Within r2SCAN+rVV10, the (210) facet of AlGaBaSe4 in P4/nbm (BaSe (out of BaGaAlSe2) termination above Se, GaAlSe (out of BaGaAlSe2) and Se) is found to have a γ_surf of 0.52 J m-2. A vacancy on the Cu sublattice in CuSrTeF in P4/nmm was studied in hybrid DFT (HSE06), where its (0/−) CTL above the VBM equals 0.08 eV and its (0/−) CTL below the CBM equals 2.46 eV. The (001) facet of HfGeTe in P4/nmm (Te termination above Hf) was studied in DFT (r2SCAN), where its work function equals 4.67 eV. N replacing O in scheelite-type MoCaO4 (under the most favorable growth conditions for the defect) was studied in r2SCAN with HSE06 band edges (remark: further charges may be stable), where its E_form at the VBM (q = +3) equals -2.02 eV, its E_form at the VBM (q = +2) equals -0.54 eV, its E_form at the VBM (q = +1) equals 0.95 eV, its E_form at the VBM (q = 0) equals 2.70 eV and its E_form at the VBM (q = -1) equals 4.96 eV. Within DFT (r2SCAN), vacancy-mediated Fe diffusion on the B sublattice in zinc-blende BN (q=-3, unpaired electrons: 1) is found to have an E_m (3D) of 4.57 eV and a peak energy of the highest guest-atom jump of 1.81 eV. Within DFT (r2SCAN), the (110) facet of AgInO5S in C2/c (O termination above AgOS, from the bulk band edges) is found to have a conduction band minimum below the vacuum level of 5.07 eV. The complex formed by C replacing Si and the F interstitial in quartz (SiO2) in P3221 was studied in hybrid DFT (HSE06) (remark: C_Si–F_i(0) can rearrange into a lower defect; C_Si–F_i can rearrange into a lower defect), where its (0/2−) CTL above the VBM equals 5.75 eV and its (0/2−) CTL below the CBM equals 2.04 eV. The complex formed by Mg replacing Al and a vacancy on the Al sublattice in theta-Al2O3 in C2/m was studied in hybrid DFT (HSE06) (remark: Mg_Al–v_Al can rearrange into a lower defect; another spin is within 0.1 eV), where its net magnetic moment of the defect with charge -1 equals 3 μB. Within DFT (r2SCAN), FeSr2O4 in I4/mmm is found to have a saturation magnetic polarisation J_s of 0.49 T and a spin polarisation at the Fermi level of 35 %. Within r2SCAN with HSE06 band edges, Cr replacing Ga in alpha-Ga4GeO8 (Wyckoff position 4i (0.24, 0, 0.64), at the chemical potential limit that most favours the defect) (remark: further charges may be stable) is found to have a formation energy (E_F = E_g/2) of -0.03 eV. Within hybrid DFT (HSE06), the (001) surface of DyMoO4Cl in C2/m (ending in Cl over Dy, 2 O, O and Mo, from the bulk band edges) (remark: 4f levels left out) is found to have a conduction band minimum below the vacuum level of 5.76 eV. The (110) facet of Nb4TaC4 in I4/m (Ta termination above NbC and, on the other side, NbC termination above C) was studied in DFT (r2SCAN), where its mean surface excess energy per unit area equals 2.89 J m-2 and its directionally averaged mean tensile surface stress f equals 1.7 N/m. Li on Zn's site in Zn2Ge2AsP3 in C2 was studied in DD-RSH-CAM, where its (0/−) CTL above the VBM equals 0.02 eV and its (0/−) CTL below the CBM equals 1.77 eV. Within DFT (r2SCAN), the (100) facet of Heusler SnCuNi2 (2 Ni termination above CuSn and, on the other side, CuSn termination above 2 Ni) is found to have a mean surface excess energy per unit area of 1.90 J m-2 and a directionally averaged mean tensile surface stress f of 2.2 N/m. Within hybrid DFT (HSE06), the (110) facet of IrTi3Sr4O12 in P4/m (Sr4O4 termination above 2 O, from the bulk band edges) is found to have an ionization potential (IP) of 3.39 eV. Ni replacing At in GeAt4O12 in P-1 (on the 2i (0.01, 0.72, 0.33) site) was studied in r2SCAN with HSE06 band edges, where its (3−/4−) CTL above the VBM equals 2.74 eV and its (3−/4−) CTL below the CBM equals 0.56 eV. N replacing O in Ca2Ge7O16 in P-4b2 (on the 8i (0.07, 0.86, 0.34) site) was studied in r2SCAN with HSE06 band edges, where its (0/−) CTL above the VBM equals 2.61 eV and its (0/−) CTL below the CBM equals 2.44 eV. The (100) facet of TlGd in P4/mmm (half a layer of Gd termination above Tl) was studied in DFT (r2SCAN), where its work function equals 3.17 eV. P on Te's site next to interstitial H in zinc-blende CdTe in F-43m was studied in DFT (r2SCAN), where its E_bind (isolated defects minus complex) for P(Te) (q = -1) + H(i) (q = +1) → (P(Te)–H(i)) (q = 0) equals 1.26 eV. Interstitial Se in AgCu2TaSe4 in P-42m was studied in r2SCAN+rVV10 with HSE06 band edges, where its ZPL (e⁻ capture at q = +1) equals 1.96 eV, its E_rel (e⁻ capture at q = +1) equals 0.08 eV, its free-to-bound emission peak (radiative electron capture, initial q = +1) equals 1.88 eV and its PL band width W(300 K) for electron capture by the +1 state equals 0.15 eV. Within r2SCAN with HSE06 band edges, Br on S's site in RuPS in P21/c (in the growth that favours it most) is found to have a formation energy (E_F = E_g/2) of 2.27 eV. The H interstitial in ordered In0.5Al0.5Sb in I-42d (under the most favorable growth conditions for the defect) was studied in r2SCAN+rVV10 with HSE06 band edges, where its formation energy (E_F = E_g/2) equals 1.73 eV. A vacancy on the Ba sublattice in ZnBaTe2O7 in Ama2 (under the most favorable growth conditions for the defect) was studied in r2SCAN with HSE06 band edges (remark: further charges may be stable), where its formation energy (E_F = E_g/2) equals 3.10 eV. Within DFT (r2SCAN), a neutral Si vacancy in HfCo2Si2 in I4/mmm (Si-rich) is found to have an unrelaxed E_form of 3.83 eV and a ΔM_tot of 0.0 μB.